- CoPtO₂ (No. 166), Cl incorporated on the O sublattice (Cl_O), 1 in 14: HSE06 hybrid DFT N(E) within ~0.4 eV of EF 0.271 states/eV per atom